Calculated properties

According to r²SCAN, a (010) film of CsRbTlBi (about 9 Å thick (on the ordered crystal's own axes)) has a computed energy band gap of 0.28 eV. At the PBEsol level, the (001) surface plane of BiAlO3 (bismuth aluminum oxide) (Pcca) (t_film = 19.6 Å) shows a computed energy band gap of 1.90 eV. According to MS0, As1 Ca2 Mg1 Sb1 (Cmc21) has a computed energy band gap of 1.40 eV. At the PBEsol level, the (010) surface of Ca2Pt2GaSn3 (Cm) (6.6 Å film) shows a computed energy band gap of 0.00 eV. At the PBEsol+DMFT level, YFeF6 (yttrium iron fluoride) (C2/m) shows a computed energy band gap of 5.96 eV. At the HSE06 level, a slab model of the (110) surface of HfPdCu intermetallic (approx. thickness 7 Å, Co instead of the outermost Cu) shows a computed energy band gap of 0.00 eV. At the HSE06 level, a slab model of the (10-10) surface of Co2Ni2Cu intermetallic (ca. 8 Å thick, in the ordered crystal's own setting) shows a computed energy band gap of 0.00 eV. According to SOGGA, Y2IrCoZn (Imm2) has a computed energy band gap of 0.00 eV. At the PBEsol level, the (010) surface of Cd2STe (Pmc21) (15.0 Å film) shows a computed energy band gap of 0.74 eV. According to LDA, a freestanding sheet of S1 Se3 Sn1 Zr1 (Pmn21) (2-layer slab) has a computed energy band gap of 0.00 eV. At the sX-LDA level, the (010) surface of GaAlBAs3 (Cm) (5.6 Å film) shows a computed energy band gap of 0.58 eV. According to HSE06, Ta2V2CrRh (Pm) has a computed energy band gap of 0.00 eV. According to r²SCAN, chalcopyrite AgGaS2 (I-42d) has a computed energy band gap of 1.54 eV. When it is measured, the band gap is 2.76 eV (chalcopyrite). According to vdW-DF2, the (11-20) surface of Ga3BN3P (P3m1) (7.9 Å film) has a computed energy band gap of 0.99 eV. According to HSE06, the (100) surface of Fr2SnI4 (I4/mmm) (12.3 Å film) has a computed energy band gap of 1.83 eV. At the HISS+SOC level, the (001) surface of Lu2ZrO5 (Cmcm) (10.7 Å film) shows a computed energy band gap of 5.12 eV. According to MS1, the (010) surface plane of IrTe5 (iridium telluride) (C2/m) (t_film = 10.2 Å) has a computed energy band gap of 0.00 eV. According to HSE06, the (100) surface plane of MgLa2Y intermetallic (C2/m) (t_film = 7.8 Å) has a computed energy band gap of 0.00 eV. At the HSE06 level, the (110) surface plane of CsBr2 (cesium bromide) (I4/mmm) (t_film = 3.4 Å) shows a computed energy band gap of 3.44 eV. According to HSE12s, LuFe2Si2 (lutetium iron silicide) (I4/mmm) has a computed energy band gap of 0.00 eV. At the HSE06 level, SrCa3Ag2Pd2 intermetallic (P-4m2) shows a computed energy band gap of 0.00 eV. According to r²SCAN+D3(BJ), NaLiV2Se4 (sodium lithium vanadium selenide) (C2/m) has a computed energy band gap of 0.48 eV. According to HSE06, the (010) surface plane of ZrTi4Ir intermetallic (C2/m) (t_film = 4.5 Å) has a computed energy band gap of 0.00 eV. At the PBEsol level, the (110) surface plane of Mn2NiAl3 intermetallic (P4/mmm) (t_film = 7.8 Å) shows a computed energy band gap of 0.00 eV.